Simulation summary

At the PBEsol on HSE06 geometries level, a substitutional As impurity at the O site in α-Al2O3 (charge 0, spin 1/2, about C2 symmetry, nucleus: Al with 5 O at 1.78 to 2.18 Å, 2.28 Å from the atom with the most spin, mean of 2 alike) (remark: the isotropic part lacks core polarization) shows a ²⁷Al isotropic hyperfine coupling constant of 70.7 MHz and a b(²⁷Al) = (A_∥ − A_iso)/2 of 6.23 MHz.